Calculated properties

transition-state theory on rev-vdW-DF2//r2SCAN+rVV10 (no better than guessing on published processes) gives the initial uptake of HfCl4 with no inhibitor on bare β-Mo2N(001) versus amorphous SiO2 with 4.1 OH per nm² (precursor supplied at 10 Pa) (remark: this method missed its lab check on sticking probabilities; first steps on ideal surfaces, not a film's selectivity; one patch of a glass that a learned potential made; the slab has a lower form; this approach missed its lab check on selectivity; uptake on Mo2N(001) may be too high) a log10 of the uptake rate on Mo2N(001) over that on SiO2 (150 °C) of 0.1, a log10 of the uptake rate on Mo2N(001) over that on SiO2 (250 °C) of 0.4 and a log10 of the uptake rate on Mo2N(001) over that on SiO2 (350 °C) of 1.